Computed values

Within LAK on r²SCAN geometries, an O atom (bonded to 3 Ga; 3.23 Å from the defect) (the lower in coupling of 2 such) at interstitial H (charge -1; as a hydroxyl; nearest metals Ga at 2.4 Å, Ga at 2.6 Å, Ga at 2.6 Å, Ga at 2.7 Å and Ga at 2.8 Å) in non-crystalline Ga2O3 (remark: such values missed their lab check; a learned potential made the glass; metals trap two of the electrons; includes a lasting rearrangement of the glass) is found to have an electric quadrupole coupling constant C_Q of the O-17 nucleus of 5.64 MHz.

An O atom (bonded to 1 In and 2 Ga; 3.59 Å from the defect) at an O vacancy holding one H (charge +1; as H on metal; the missing O was bonded to 1 In and 2 Ga; nearest metals Ga at 1.8 Å, In at 2.2 Å, Ga at 2.5 Å, Ga at 3.4 Å and Ga at 3.8 Å) in amorphous phase of In-Ga-Zn-O with 2:3:1 cation stoichiometry was studied in LAK on r²SCAN geometries (remark: such values missed their lab check; a learned potential made the glass), where its electric quadrupole coupling constant C_Q of the O-17 nucleus equals 4.39 MHz.

Within HSE06 on r²SCAN geometries, an O atom (neighbours Ga at 1.84 Å (which has 4 O), Ga at 1.84 Å (4 O), In at 2.16 Å (6 O); 3.86 Å from the defect) at an O vacancy (charge 0; the missing O was bonded to 1 In and 2 Ga; nearest metals Ga at 1.4 Å, In at 1.9 Å, Ga at 2.2 Å, In at 3.6 Å and Ga at 3.7 Å) in amorphous In-Ga-O with In:Ga = 1:1 (remark: such values missed their lab check; a learned potential made the glass; the sign means little, as η is near 1) is found to have an electric quadrupole coupling constant C_Q of the O-17 nucleus of 4.68 MHz and an EFG tensor asymmetry of 0.86.

An O atom (bonded to 2 In and 1 Ga; 3.99 Å from the defect) (the lower in coupling of 2 such) at an O vacancy holding one H (charge -1; as H on metal; the missing O was bonded to 4 In; nearest metals In at 2.0 Å, In at 2.2 Å, In at 2.4 Å, In at 2.6 Å and Ga at 3.4 Å) in amorphous In-Ga-O with In:Ga = 2:1 was studied in r²SCAN (remark: such values missed their lab check; a learned potential made the glass; it may ionize in a larger cell; metals trap two of the electrons, and in HSE06 such forms are almost never as stable as charge +1; includes a lasting rearrangement of the glass), where its electric quadrupole coupling constant C_Q of the O-17 nucleus equals 5.33 MHz and its EFG tensor asymmetry equals 0.63.

An O atom (bonded to 3 In and 1 Ga; 2.75 Å from the defect) at interstitial H (charge -1; as a hydroxyl; nearest metals Ga at 2.5 Å, In at 2.7 Å, In at 2.9 Å, In at 2.9 Å and In at 2.9 Å) in amorphous In-Ga-Zn oxide (In:Ga:Zn = 10:1:1) was studied in LAK on r²SCAN geometries (remark: such values missed their lab check; a learned potential made the glass; metals trap two of the electrons, and in HSE06 such forms are almost never as stable as charge +1; the sign means little, as η is near 1), where its electric quadrupole coupling constant C_Q of the O-17 nucleus equals 2.28 MHz.

An O atom (neighbours Zn at 1.95 Å (which has 4 O), Zn at 2.03 Å (5 O), Zn at 2.11 Å (4 O), In at 2.19 Å (5 O); 1.75 Å from the defect) at an O vacancy (charge +2; the missing O was bonded to 1 In and 2 Zn; nearest metals Zn at 2.2 Å, In at 2.2 Å, Zn at 2.2 Å, Zn at 2.5 Å and Zn at 2.8 Å) in amorphous In-Zn-O with In:Zn = 1:3 was studied in r²SCAN (remark: such values missed their lab check; a learned potential made the glass; the sign means little, as η is near 1), where its electric quadrupole coupling constant C_Q of the O-17 nucleus equals 2.87 MHz and its EFG tensor asymmetry equals 0.97.

An O atom (neighbours Ga at 1.83 Å (which has 4 O), Zn at 1.93 Å (4 O), Zn at 2.03 Å (4 O), Zn at 2.06 Å (3 O); 2.45 Å from the defect) at an O vacancy holding one H (charge +1; as H on metal; the missing O was bonded to 1 Ga and 2 Zn; nearest metals Zn at 1.7 Å, Zn at 1.9 Å, Ga at 2.4 Å, Zn at 2.8 Å and Zn at 2.8 Å) in amorphous Ga-Zn-O with Ga:Zn = 1:5 was studied in LAK on r²SCAN geometries (remark: such values missed their lab check; a learned potential made the glass), where its electric quadrupole coupling constant C_Q of the O-17 nucleus equals -2.80 MHz and its EFG tensor asymmetry equals 0.17.

An O atom (bonded to 3 Zn at 1.87 to 1.92 Å) in amorphous phase of In-Ga-Zn-O with 1:3:6 cation stoichiometry (quenched structure 7, no defects) was studied in r²SCAN (remark: such values missed their lab check; a learned potential made the glass; the sign means little, as η is near 1), where its electric quadrupole coupling constant C_Q of the O-17 nucleus equals -2.09 MHz and its EFG tensor asymmetry equals 0.95.

Within HSE06 on r²SCAN geometries, an O atom (bonded to 1 In, 1 Ga and 2 Zn at 1.85 to 2.17 Å) (the higher in coupling of 2 such) in amorphous In-Ga-Zn oxide (In:Ga:Zn = 5:1:3) (defect-free, quenched sample 5) (remark: such values missed their lab check; a learned potential made the glass) is found to have an electric quadrupole coupling constant C_Q of the O-17 nucleus of -2.13 MHz.

An O atom (bonded to 1 In and 3 Zn; 3.51 Å from the defect) at an O vacancy (charge +2; the missing O was bonded to 4 Zn; nearest metals Zn at 2.1 Å, Zn at 2.4 Å, Zn at 2.5 Å, Zn at 3.1 Å and Zn at 3.2 Å) in amorphous In-Zn-O with In:Zn = 1:5 was studied in r²SCAN (remark: such values missed their lab check; a learned potential made the glass; includes a lasting rearrangement of the glass), where its electric quadrupole coupling constant C_Q of the O-17 nucleus equals -2.11 MHz and its EFG tensor asymmetry equals 0.40.

An O atom (bonded to 3 In and 1 Zn; 3.46 Å from the defect) at interstitial H (charge -1; as a hydroxyl; nearest metals Zn at 2.4 Å, Zn at 2.5 Å, In at 2.7 Å, In at 2.9 Å and In at 3.0 Å) in amorphous phase of In-Ga-Zn-O with 2:1:2 cation stoichiometry was studied in LAK on r²SCAN geometries (remark: such values missed their lab check; a learned potential made the glass; it may ionize in a larger cell; metals trap two of the electrons, and in HSE06 such forms are almost never as stable as charge +1; includes a lasting rearrangement of the glass; the sign means little, as η is near 1), where its electric quadrupole coupling constant C_Q of the O-17 nucleus equals -2.57 MHz.

An O atom (bonded to 2 In, 1 Ga and 1 Zn; 3.45 Å from the defect) at an O vacancy (charge +2; the missing O was bonded to 2 In and 1 Ga; nearest metals In at 2.0 Å, Ga at 2.1 Å, Ga at 2.5 Å, In at 2.7 Å and Ga at 3.3 Å) in InGaZnO4 quenched into the amorphous state at 3 K ps⁻¹ was studied in LAK on r²SCAN geometries (remark: such values missed their lab check; a learned potential made the glass), where its electric quadrupole coupling constant C_Q of the O-17 nucleus equals -1.74 MHz.

Within r²SCAN, an O atom (bonded to 1 In, 1 Ga and 2 Zn; 3.75 Å from the defect) at an O vacancy with one H 2.6 Å away (charge -1; as H on metal; the missing O was bonded to 1 Ga and 3 Zn; the metals nearest to the vacant site are Ga at 1.5 Å, Zn at 1.7 Å, Zn at 1.8 Å, Zn at 3.0 Å and Ga at 3.3 Å) in amorphous phase of In-Ga-Zn-O with 1:3:2 cation stoichiometry (remark: such values missed their lab check; a learned potential made the glass; metals trap two of the electrons, and in HSE06 such forms are almost never as stable as charge +1; the sign means little, as η is near 1) is found to have an electric quadrupole coupling constant C_Q of the O-17 nucleus of -1.51 MHz and an EFG tensor asymmetry of 0.94.

An O atom (bonded to 1 In and 2 Ga; 2.90 Å from the defect) at interstitial H (charge -1; as H on metal; nearest metals In at 1.8 Å, Zn at 2.1 Å, Ga at 2.7 Å, Zn at 3.1 Å and Ga at 3.5 Å) in amorphous phase of In-Ga-Zn-O with 3:2:1 cation stoichiometry was studied in r²SCAN (remark: such values missed their lab check; a learned potential made the glass; usually not the lowest form at this charge), where its electric quadrupole coupling constant C_Q of the O-17 nucleus equals 4.88 MHz and its EFG tensor asymmetry equals 0.46.

An O atom (neighbours Zn at 1.88 Å (which has 3 O), Zn at 1.98 Å (4 O), Zn at 2.07 Å (4 O), In at 2.17 Å (6 O); 3.48 Å from the defect) at an O vacancy with one H 4.3 Å away (charge -1; as H on metal; the missing O was bonded to 2 In and 2 Zn; the metals nearest to the vacant site are In at 1.7 Å, Zn at 1.9 Å, Zn at 2.0 Å, Zn at 2.6 Å and Zn at 3.3 Å) in amorphous phase of In-Ga-Zn-O with 1:1:2 cation stoichiometry was studied in r²SCAN (remark: such values missed their lab check; a learned potential made the glass; it may ionize in a larger cell; metals trap two of the electrons, and in HSE06 such forms are almost never as stable as charge +1; includes a lasting rearrangement of the glass), where its electric quadrupole coupling constant C_Q of the O-17 nucleus equals 1.94 MHz and its EFG tensor asymmetry equals 0.43.

Within HSE06 on r²SCAN geometries, an O atom (bonded to 2 Ga and 1 Zn at 1.82 to 1.95 Å) (the higher in coupling of 2 such) in amorphous Ga-Zn-O with Ga:Zn = 5:1 (quenched structure 8, no defects) (remark: such values missed their lab check; a learned potential made the glass) is found to have an electric quadrupole coupling constant C_Q of the O-17 nucleus of 5.64 MHz.

An O atom (bonded to 1 In, 1 Ga and 2 Zn; 3.60 Å from the defect) at an O vacancy with one H 2.3 Å away (charge -1; as H on metal; the missing O was bonded to 1 In, 2 Ga and 1 Zn; the metals nearest to the vacant site are Ga at 1.6 Å, In at 1.7 Å, Ga at 2.5 Å, Zn at 2.6 Å and In at 3.7 Å) in amorphous In-Ga-Zn oxide (In:Ga:Zn = 1:2:1) was studied in r²SCAN (remark: such values missed their lab check; a learned potential made the glass; metals trap two of the electrons, and in HSE06 such forms are almost never as stable as charge +1), where its electric quadrupole coupling constant C_Q of the O-17 nucleus equals 1.47 MHz and its EFG tensor asymmetry equals 0.72.

An O atom (bonded to 1 Ga and 3 Zn; 3.91 Å from the defect) at interstitial H (charge -1; as a hydroxyl; nearest metals Zn at 2.4 Å, Zn at 2.5 Å, Ga at 2.6 Å, Zn at 2.7 Å and Ga at 3.2 Å) in amorphous Ga-Zn-O with Ga:Zn = 1:2 was studied in r²SCAN (remark: such values missed their lab check; a learned potential made the glass; the structure isn't a minimum in HSE06; metals trap two of the electrons, and in HSE06 such forms are almost never as stable as charge +1; includes a lasting rearrangement of the glass), where its electric quadrupole coupling constant C_Q of the O-17 nucleus equals -1.89 MHz and its EFG tensor asymmetry equals 0.85.

Within LAK on r²SCAN geometries, an O atom (bonded to 1 In, 1 Ga and 1 Zn; 1.82 Å from the defect) at interstitial H (charge +1; as a hydroxyl; nearest metals In at 2.4 Å, Zn at 2.6 Å, In at 2.6 Å, In at 2.9 Å and Ga at 3.0 Å) in amorphous phase of In-Ga-Zn-O with 3:1:1 cation stoichiometry (remark: such values missed their lab check; a learned potential made the glass) is found to have an electric quadrupole coupling constant C_Q of the O-17 nucleus of 3.81 MHz.

Within LAK on r²SCAN geometries, an O atom (bonded to 2 Ga and 1 Zn; 3.71 Å from the defect) at an O vacancy holding two H (charge +2; as one H on metal and a hydroxyl; the missing O was bonded to 1 In, 1 Ga and 1 Zn; nearest metals Ga at 2.0 Å, In at 2.2 Å, Zn at 2.2 Å, Ga at 3.2 Å and Ga at 3.8 Å) in amorphous phase of In-Ga-Zn-O with 1:4:1 cation stoichiometry (remark: such values missed their lab check; a learned potential made the glass) is found to have an electric quadrupole coupling constant C_Q of the O-17 nucleus of 4.92 MHz.

Within r²SCAN, an O atom (bonded to 1 In and 2 Zn; 2.88 Å from the defect) at an O vacancy (charge +2; the missing O was bonded to 2 In and 2 Zn; nearest metals Zn at 2.4 Å, In at 2.5 Å, Zn at 2.7 Å, In at 2.8 Å and Zn at 2.9 Å) in amorphous In-Zn-O with In:Zn = 1:1 (remark: such values missed their lab check; a learned potential made the glass) is found to have an electric quadrupole coupling constant C_Q of the O-17 nucleus of 3.31 MHz and an EFG tensor asymmetry of 0.65.

An O atom (bonded to 3 In and 1 Ga; 3.00 Å from the defect) at interstitial H (charge -1; as H on metal; nearest metals In at 1.8 Å, In at 1.9 Å, Ga at 2.6 Å, Ga at 3.0 Å and Ga at 3.1 Å) in amorphous In-Ga oxide (In:Ga = 1:2) was studied in r²SCAN (remark: such values missed their lab check; a learned potential made the glass; usually not the lowest form at this charge; includes a lasting rearrangement of the glass), where its electric quadrupole coupling constant C_Q of the O-17 nucleus equals 3.15 MHz and its EFG tensor asymmetry equals 0.68.

Within r²SCAN, an O atom (bonded to 2 Ga and 1 Zn at 1.84 to 1.97 Å) (the lower in coupling of 2 such) in amorphous Ga-Zn-O with Ga:Zn = 2:1 (quenched structure 6, no defects) (remark: such values missed their lab check; a learned potential made the glass) is found to have an electric quadrupole coupling constant C_Q of the O-17 nucleus of 5.11 MHz and an EFG tensor asymmetry of 0.34.

Within HSE06 on r²SCAN geometries, an O atom (bonded to 2 In and 1 Ga at 1.85 to 2.13 Å) (the lower in coupling of 2 such) in amorphous In-Ga-O with In:Ga = 3:1 (quenched structure 6, no defects) (remark: such values missed their lab check; a learned potential made the glass) is found to have an electric quadrupole coupling constant C_Q of the O-17 nucleus of 5.25 MHz.